SrMgZnIn2 (I-4m2) by DFT-PBEsol → formation energy from the elements -0.28 eV atom⁻¹
Ba2Sr2SbBr5 (Immm) by PET-OMat-S+D3(BJ) (machine-learned potential) → formation energy from the elements -2.13 eV atom⁻¹
CsTlTiF6 (P312) by rSCAN (remark: doubtful: it includes the strain energy of another functional's geometry) → formation energy from the elements -3.21 eV atom⁻¹
Ti2NbSn (Ama2) by AM05 (remark: doubtful: it includes the strain energy of another functional's geometry) → formation energy from the elements -0.31 eV atom⁻¹
InAl2SbAs2 (Immm) by r²SCAN-L (remark: doubtful: it includes the strain energy of another functional's geometry) → formation energy from the elements -0.09 eV atom⁻¹
Cs2CrF5 (P4/mmm) by r²SCAN+rVV10 → formation energy from the elements -3.19 eV atom⁻¹
TaW2MoP4 (C2) by WC (remark: doubtful: it includes the strain energy of another functional's geometry) → formation energy from the elements -0.68 eV atom⁻¹
Sr2HgI4 (R-3m) by DFT (LDA) → formation energy from the elements -1.73 eV atom⁻¹
Au5AgZn (P4/mmm) by hybrid DFT (HSE06) (remark: doubtful: it includes the strain energy of another functional's geometry) → formation energy from the elements -0.06 eV atom⁻¹
Na2AcYTeS3 (Pm) by DFT-PBEsol → formation energy from the elements -1.71 eV atom⁻¹
LaRu2Si2N (I4/mmm) by r²SCAN+SOC → formation energy from the elements -1.03 eV atom⁻¹
Ag3VTe4 (P-43m) by PET-OMAD-S+D3(BJ) (machine-learned potential) → formation energy from the elements 0.08 eV atom⁻¹